Calculated properties

With DFT-PBEsol, we obtain for tetragonal Sc3Ru2Al(110) (P4/mmm, #123) (film 9.1 angstroms in thickness) a γ_surf of 1.90 J/m^2.
Calculations on orthorhombic VCr(010) (Cmmm, #65) (film 4.1 angstroms in thickness) with DFT-PBEsol yield a D(E) averaged from about 0.2 eV below to about 0.2 eV above E_F of 1.591 states/eV per atom.
Calculations on the (100) surface of Pd7InSb2As2 (C2/m) (8.1 Å film) with DFT-r2SCAN yield a work function φ of 4.54 eV.
With DFT (LDA), we obtain for a neutral missing S atom (VS) in rhombohedral BaS (R-3m, #166) (+0.8% biaxial strain in the (111) plane, 32-atom supercell) (remark: doubtful: a missing or small moment may come from starting with too little spin, or none) a calculated largest gap near E_F of 1.985 eV. In experiments on undoped BaS (phase not stated), the band gap is 3.81 eV (2 K, indirect, X-Γ).
With DFT-r2SCAN, we obtain for Ru incorporated on the Ga sublattice (RuGa) in InGaO3 II (1 in every 6 substituted) (remark: doubtful) a highest spin magnetic moment among all atomic sites of 1.958 Bohr magnetons.
With DFT-HSE06, we obtain for orthorhombic Cu2SnTe3(100) (Imm2, #44) (film 8.6 angstroms in thickness) a calculated energy band gap of 0.00 eV.
Calculations on a neutral Rb self-interstitial (Rb_i) in cubic Cs2RbAlCl6 (Fm-3m, #225) (simulation box of 30 atoms) with DFT-PBEsol yield a cell spin magnetic moment of 1 Bohr magnetons and a highest spin magnetic moment among all atomic sites of 0.405 Bohr magnetons.
With DFT-r2SCAN, we obtain for orthorhombic Lu2Pt(001) (Pnma, #62) (film 12.7 angstroms in thickness) a D(E) averaged from about 0.2 eV below to about 0.2 eV above E_F of 0.920 states/eV per atom.
With DFT-r2SCAN, we obtain for Nb2PtNi (I4/mmm) a lattice parameter a of 3.883 Å and a unit-cell edge length c of 8.049 Å.
With PET-OMAD-S (machine-learned potential), we obtain for Bi incorporated on the Se sublattice (BiSe) (site 1 of 4) in monoclinic Sn3GeSe4 (Pm, #6) (1 in every 16 substituted) (remark: doubtful: it includes the strain energy of another functional's geometry) a substitutional energy of 1.29 eV.
Calculations on hexagonal Mg2CuAl(0001) (P63/mmc, #194) (film 12.6 angstroms in thickness) with DFT-HSE06 yield a D(E) averaged from about 0.2 eV below to about 0.2 eV above E_F of 0.295 states/eV per atom.
Calculations on the (110) surface of KNa2Sb (Fm-3m) (13.6 Å film) with DFT-HSE06 (remark: doubtful: it includes the strain energy of another functional's geometry) yield a γ_surf of 0.39 J/m^2.